Simulation summary

- CoBa2O4 (space group Pnma): r2SCAN+U separation of the two highest valence bands in the VBM spin channel 0.00 eV
- Ca2Ba3Ge2N6 (space group C2/c): r²SCAN average Ba Bader charge 1.39 e, average Ca Bader charge 1.47 e, average Ge Bader charge 1.83 e, average N Bader charge -1.80 e
- MgCa4F10 (space group I4/m): r²SCAN electron DOS effective mass 0.57 m_e, effective density of states at the conduction band edge at 300 K 1.1e+19 cm⁻³, energy separation between the two lowest conduction bands 1.18 eV, hole effective mass 2.4 m_e, valence band DOS mass 7.4 m_e, effective valence band density of states (300 K) 5.1e+20 cm⁻³
- ZnMnSc2 (space group P4/mmm): r²SCAN first-neighbor distance r(Sc–Mn) 2.91 angstrom, first-neighbor distance r(Sc–Zn) 2.91 angstrom
- NiEuAs2 (space group Cmcm): r²SCAN average Eu Bader charge 1.40 e, average Ni Bader charge -0.08 e, average As Bader charge -0.66 e
- Sc3RhGa3Si2 (space group P-62m): r²SCAN R at λ = 450 nm 55 %, R at λ = 550 nm 47 %, R at λ = 633 nm 50 %, R at λ = 650 nm 50 %
- Al4PtNiCo2 (space group R-3m): r²SCAN R at λ = 450 nm 42 %, R at λ = 550 nm 41 %, R at λ = 633 nm 36 %, R at λ = 650 nm 36 %
- Sn4Ba3P6 (space group P2_1/m): r2SCAN+rVV10 barycentre of the filled part of the P 3p band referenced to the valence band edge E_v -2.09 eV
- BiNaTe2 (space group R-3m): r2SCAN+rVV10 shifted to the HSE06 gap long-wavelength refractive index 3.60, optical dielectric constant 12.9, refractive index at a wavelength of 589 nm 5.17, long-wavelength birefringence 0.370, birefringence at 589 nm 1.427, lowest photon energy with direct absorption coefficient α_dir ≥ 1 μm⁻¹ 1.94 eV
- Ir5Cr3 (space group I4/mmm): r²SCAN average Cr Bader charge 1.00 e, average Ir Bader charge -0.60 e
- Mg6Ca5Sr (space group Cmmm): r²SCAN volume 32 Å³ per atom
- Pt2V5Ta (space group P-4m2): r²SCAN (remark: With all its spins parallel, the crystal lies 38 meV per spin above this order in r2SCAN, which is far less than in the model. So its spins don't follow the model, and none of these values can be relied on) paramagnetic Curie–Weiss temperature -532 K